Computed values

SiO2 on Si0.75Ge0.25(001) strained to Si, Si dangling bond (backed by two Si and one Ge, a centre of the Pb family) with Sb in place of the Si near the interface, 0.9 Å into the Si0.75Ge0.25 from interface 1
functional: HSE
remark: one site in one model
net spin moment (charge state 0): 0.00 μB
length of the Sb atom's shortest bond, to Si (charge state 0): 2.530 Å
intrinsic atomic orbital (IAO) charge of the Sb atom (charge state 0): 0.07 e

MoF2 adsorbed on Mo/Si-terminated tetragonal MoSi2(110)
functional: rev-vdW-DF2
net Bader charge on the adsorbate: -0.81 e
work function change on adsorption (one adsorbate per 1.25 nm²): -0.06 eV
highest harmonic wavenumber of the adsorbate: 510 cm-1

gas-phase ligand-exchange reaction SiH₂I₂ + TiCl₄ → SiHClI₂ + TiHCl₃
functional: transition-state theory with Eckart tunneling on r²SCAN-D4//ωB97X-D3(BJ)
remark: not checked against measurements; part of the path wasn't followed, so the barrier may be higher
log10 of the rate constant in cm³ molecule⁻¹ s⁻¹ (100 °C, high-pressure limit): -29.5
log10 of the rate constant in cm³ molecule⁻¹ s⁻¹ (200 °C, high-pressure limit): -26.4
log10 of the rate constant in cm³ molecule⁻¹ s⁻¹ (300 °C, high-pressure limit): -24.5
log10 of the rate constant in cm³ molecule⁻¹ s⁻¹ (400 °C, high-pressure limit): -23.1

the gas-phase dissociation SiH(NMe2)3 → SiH(NMe2)2 + NMe2
functional: CCSD(T)//ωB97X-D3(BJ)
remark: not checked against measurements
bond dissociation energy at 0 K: 4.20 eV

AlF₂(CH₃CH(CH₂)CH₃) adsorbed on Al-terminated D0₂₃-ZrAl₃(110)
functional: r²SCAN+rVV10//rev-vdW-DF2
remark: the same calculation in rev-vdW-DF2 missed its lab check on binding energies
harmonic free energy of adsorption at 10 Pa (200 °C): -1.02 eV
harmonic free energy of adsorption at 10 Pa (300 °C): -0.74 eV
harmonic free energy of adsorption at 10 Pa (400 °C): -0.46 eV

gaseous Ni(NMe2)2, name: bis(dimethylamido)nickel
functional: binary-encounter-Bethe (BEB) theory on G0W0 levels//ωB97X-D3(BJ)
remark: not checked against measurements; a ground state's spin is unsure
total electron-impact ionization cross section at 50 eV: 19.9 Å²
total electron-impact ionization cross section at 70 eV: 21.3 Å²
total electron-impact ionization cross section at 100 eV: 21.1 Å²
total electron-impact ionization cross section at 200 eV: 17.5 Å²
total electron-impact ionization cross section at 500 eV: 10.8 Å²
total electron-impact ionization cross section at 1000 eV: 6.71 Å²

AlAs(110) slab, otherwise clean, reaction H* + H* → H2(g) (recombinative desorption) at two bonded surface atoms (Al-H and As-H), 1.36 nm² supercell
functional: r²SCAN+rVV10
zero-point correction to the activation barrier: -0.07 eV
zero-point correction to the reaction energy (to the separated products): -0.11 eV

α-cristobalite SiO₂(101) surface with 4.9 single silanol groups per nm², surface O atom (bonded to H and Si, and to Y of the adsorbate; donating an H bond to O; level with the adsorbate-free surface's top heavy atom) beside the adsorbed product of the step O-Y(MeCp)2* + O3 → O-Y(MeCp)(MeCpO3)* (earlier: Y(MeCp)3 binds at O-H and loses MeCp as MeCpH), adsorbed at a surface density of 0.61 × 10¹⁴ per cm²
functional: r²SCAN+rVV10
remark: the product may have lower forms
bond length O-H: 0.97 Å
bond length O-Si: 1.67 Å
bond length O-Y (to the adsorbate): 2.48 Å
hydrogen-bond length from H to its acceptor (donated to O): 2.17 Å

protolytic elimination of HF from ReF₆ + HCl to form ReClF₅ in the gas phase
functional: transition-state theory with Eckart tunneling on ωB97M-V//ωB97X-D3(BJ)
remark: this method missed its lab check on rates; strong spin-orbit coupling is left out
log10 of the reaction probability per collision (100 °C, high-pressure limit): -17.8
log10 of the reaction probability per collision (200 °C, high-pressure limit): -14.9
log10 of the reaction probability per collision (300 °C, high-pressure limit): -13.0
log10 of the reaction probability per collision (400 °C, high-pressure limit): -11.6

the gas-phase protolysis Zr(NH2)2Cl2 + NH3 → Zr(NH2)3Cl + HCl
functional: ωB97X-D3(BJ)
Zr-Cl distance (reacting bond in the first reactant): 2.36 Å
Zr-Cl Mayer bond order (reacting bond in the first reactant): 1.01
Hirshfeld charge on the Zr in the first reactant: 0.71 e
H-N distance (reacting bond in the second reactant): 1.01 Å
H-N Mayer bond order (reacting bond in the second reactant): 1.00

amorphous SiO2 on amorphous InGaZnO4 (model 2), Ga vacancy with added H (charge +2; spin moment 2 μB; 2.2 Å into the amorphous InGaZnO4 from the interface; nearest its centre are H at 0.4 Å, O at 1.3 Å and O at 1.8 Å) in a stack
functional: PBEsol on HSE06 geometries
remark: atoms' shifts narrowly missed their lab check; one small model of the interface; includes a wider rearrangement of the stack; atoms move off their sites
initial-state O 1s binding-energy shift caused by the defect (one atom 1.3 Å from the defect's centre): 1.01 eV
initial-state O 1s binding-energy shift caused by the defect (one atom 1.8 Å from the defect's centre): -0.27 eV
initial-state O 1s binding-energy shift caused by the defect (one atom 2.4 Å from the defect's centre): 4.76 eV
initial-state In 3d binding-energy shift caused by the defect (one atom 2.8 Å from the defect's centre): 0.97 eV
initial-state O 1s binding-energy shift caused by the defect (one atom 2.9 Å from the defect's centre, the lower in value of 2 sorts there): 2.09 eV
initial-state O 1s binding-energy shift caused by the defect (one atom 2.9 Å from the defect's centre, the higher in value of 2 sorts there): 5.08 eV

a-InGaZnO₄ cooled at a rate of 3 × 10¹² K/s, In atom (bonded to 6 O; to 7 O without the defect; 3.25 Å from the defect) at an O vacancy (charge +2; the missing O was bonded to 2 In and 1 Ga; nearest metals Ga at 2.3 Å, In at 2.5 Å, Zn at 2.6 Å, In at 2.9 Å and Zn at 3.2 Å)
functional: LAK on r²SCAN geometries
remark: such values missed their lab check, which had only other elements; a learned potential made the glass; includes a lasting rearrangement of the glass
quadrupole coupling C_Q of ¹¹⁵In: -78 MHz

H₂O₂* → OOH* + H* step on an Rh(111) slab with 2.5 Me-amd per nm² already adsorbed, 1.57 nm² cell, Me-amd: N,N'-dimethylacetamidinate
functional: RPBE//rev-vdW-DF2
remark: any barrier to entering the layer is left out; a reactant or product has no intact minimum
energy of the transition state relative to the gas-phase reactant: 0.60 eV

Zr at the bcc Mo Σ11 (113)[11̄0] symmetric tilt boundary, solute swapped for a Mo atom 3.1 Å from the plane of the boundary, one per 0.99 nm² of boundary area
functional: r²SCAN
remark: this method missed its lab check
segregation energy from a substitutional site in bulk Mo (negative if bound): -0.36 eV

hydroxylated (0001) surface of hexagonal La₂O₃ with 10.0 OH groups per square nanometer, gain peak (mostly the O-H stretch of weakly hydrogen-bonded OH bonded to three La) in the infrared difference spectrum (after less before, reacting groups only, field normal to the surface, 20 cm-1 line width) of the step O-HfCl3* + H2O → O-HfCl2(OH)* + HCl (earlier: HfCl4 binds at O-H and loses Cl as HCl), cell area 1.2 nm²
functional: r²SCAN+rVV10
remark: not checked against measurements; one of several forms of this termination; the product may have lower forms
infrared intensity gained (per cell, as that of one line of the same height): 40 km/mol

GeSe₂ with an amorphous structure, reaction Ge-Se + HCl → Ge-Cl + H-Se of one molecule with one Ge-Se bond, lowest obtained in a survey of bonds of the same type
functional: r²SCAN+rVV10
remark: this method missed its lab check on reaction energies; a learned potential made the glass
reaction energy (from the free gas and the empty glass, negative if favourable): -0.33 eV